At the DFT (PBEsol) level, the point defect Ga$_{Mg}$ (site 2 of 3) in Mg$_{3}$Cd$_{3}$SeTe$_{5}$ (space group P3m1, trigonal) (1 in every 9 substituted) (remark: doubtful) shows a net spin moment of the cell of 0.334 μB and a largest spin moment on one atom of 0.073 μB. According to DFT (PBEsol), a neutral Si vacancy in MgSiO3 (space group C2/m) (30-atom cell) has a mean outward shift of the defect site's first shell of neighbours of 0.242 Å and a largest shift of a host atom of 0.897 Å. According to rev-vdW-DF2, CdCl2-type nickelous iodide has a theoretical gap between filled and empty levels of 0.149 eV. At the PBE+D3(BJ) level, a free-standing 2D crystal of SnCuO$_{2}$ (space group P4mm, tetragonal) (2 monolayers) shows a mean distance to the nearest neighbour of 2.025 Å, a height between the outermost atoms of 5.893 Å and a mean spacing of the layers of 4.340 Å.